Within r²SCAN, the 197Au Mössbauer spectrum of Hf3NiRhAuAl3 (space group P-6) is found to have a nuclear quadrupole splitting of Au of 2.31 mm/s, a principal EFG component Vzz at the Au site of 21.8 ×10²¹ V/m² and an EFG asymmetry (Au) of 0.00.
The fluorine self-interstitial in SrAlF₅ (space group P2₁/c) (optimal growth conditions for forming the defect) was studied in r²SCAN with HSE06 band edges, where its energy of defect formation with the Fermi level at the gap centre equals -0.24 eV.
YIrGa₂ (space group Cmcm) was studied in r²SCAN, where its principal EFG component Vzz at the Ir site equals 11.6 ×10²¹ V/m², its EFG asymmetry (Ir) equals 0.68, its Ir quadrupolar coupling magnitude equals 229 MHz and its max. NQR freq. (Ir) equals 123 MHz.
SrIrPdGaSn (space group P4/nmm) was studied in r²SCAN, where its principal EFG component Vzz at the Ir site equals -8.18 ×10²¹ V/m² and its EFG asymmetry (Ir) equals 0.00.
NiPt2Au (space group P4/mmm) was studied in r²SCAN, where its principal EFG component Vzz at the Pt site equals 2.39 ×10²¹ V/m² and its EFG asymmetry (Pt) equals 0.00.
N-type conduction in BaAl₂Se₄ (space group Cccm) was studied in r²SCAN+SOC, where its maximum power factor per unit relaxation time (PF/τ) at 600 K equals 16 ×10¹⁰ W/(m K² s) and its maximum power factor per unit relaxation time (PF/τ) at 900 K equals 26 ×10¹⁰ W/(m K² s).
Within r²SCAN, Ca₃IrAl₃Ge₂ (space group P6̄2m) is found to have an Ir quadrupolar coupling magnitude of 304 MHz and a max. NQR freq. (Ir) of 152 MHz.
Within HSE, a disordered solid solution of CdSn₀.₆₃₃Si₀.₃₆₇P₂ (space group I4̄2d) is found to have a calculated bowing constant of the band gap of 0.65 eV.
Within HSE06+SOC, holes in CdGa4As4Se (space group R3m) is found to have a peak relaxation-time-normalized power factor at 600 K with S at least 100 μV K⁻¹ in absolute value of 14 ×10¹⁰ W/(m K² s).
Within r²SCAN, a-Fe₆₈B₁₈Zr₁₄ (remark: a learned potential made the glass; the density missed its lab check) is found to have an E of 132.453 GPa, a mean coordination by solid-angle shells of 12.015 and a mean bond length by solid-angle shells of 2.572 Å.
BiBrTe/GaSe bilayer was studied in HSE06 with a spin-orbit shift, where its calculated Eg(GaSe) equals 2.983 eV and its calculated Eg(BiBrTe) equals 1.226 eV.
Within r²SCAN+U+rVV10, TiF₂ (space group Pc) is found to have a mh* along c of 1.7 m_e and a hole effective mass along the b axis of 4.5 m_e.
Within r²SCAN+SOC, MnSi (space group P2₁/c) is found to have an orbital contribution to the Mn magnetic moment with spins oriented along [0.88 0 1] of 0.028 μ_B and a Mn orbital moment for magnetization along the b axis of 0.027 μ_B.
Within r²SCAN with HSE06 band edges, substitutional scandium on the magnesium site in rutile MgF₂ (space group P4₂/mnm) is found to have a (+/0) donor level above the valence band of 7.75 eV and a (+/0) donor level below the conduction band of 1.72 eV.
FeRhPd (space group I4mm) was studied in r²SCAN+SOC, where its orbital magnetic moment of iron with spins along c equals 0.069 μ_B, its orbital magnetic moment of rhodium with spins along c equals 0.055 μ_B, its orbital magnetic moment of palladium with spins along c equals 0.040 μ_B, its orbital magnetic moment of iron with spins along the a axis equals 0.056 μ_B, its orbital magnetic moment of rhodium with spins along the a axis equals 0.057 μ_B and its orbital magnetic moment of palladium with spins along the a axis equals 0.031 μ_B.
Within r²SCAN+SOC, ScFe2NiC (space group P4/mmm) is found to have an orbital magnetic moment of iron with spins along c of 0.033 μ_B.